First-principles data

Q: What does r2SCAN on r2SCAN+rVV10 geometries give for a C atom (bonded to 3 H and Al; one of 2 alike) of intact adsorbed AlMe2(OiPr) on a-SiO2 with OH coverage of 4.1 nm⁻² (coverage 0.69 per nm²) (remark: one small patch, and a learned potential made the glass; the surface is metastable, as it has a lower form; at best metastable, as a reacted form is lower)?
A: The Bader charge of C (ground state) is -0.74 e, the Bader charge of C (with the core hole, counting its charge) is -1.38 e, the adsorbate's gain of Bader electrons with the core hole (which overstates the charge transfer) is 0.08 and the range of the initial-state C 1s shifts over the like atoms (highest less lowest) is 0.16 eV.